PBE+D3(BJ) predicts that gamma-In2S3 in P-3m1 (+2% (0001) biaxial strain) has a strain normal to the (0001) plane of -1.680 %. GGA-PBEsol gives Bi2RuFeO6 in R3 (-1% (0001) biaxial strain) a strain normal to the (0001) plane of 2.002 %. GGA-PBEsol gives CeB3C3 in R3m (-1.5% (0001) biaxial strain) a strain normal to the (0001) plane of 1.516 %. GGA-PBE gives Ti4CN3 in R-3m (-1.5% (0001) biaxial strain) a strain normal to the (0001) plane of 0.922 %. GGA-PBE gives Mg2CdPAs in P3m1 (+2.4% biaxial strain in the (0001) plane) a strain normal to the (0001) plane of -1.568 %. rev-vdW-DF2 predicts that BN in P-6m2 (-1% (0001) biaxial strain) has a strain normal to the (0001) plane of -0.122 %. PBE+D3(BJ) gives NbMoSe3S in P3m1 (+1.5% (0001) biaxial strain) a strain normal to the (0001) plane of -0.623 %. GGA-PBEsol predicts that LiMg2Mn3O8 in R3m (-3.6% (0001) biaxial strain) has a strain normal to the (0001) plane of 2.520 %.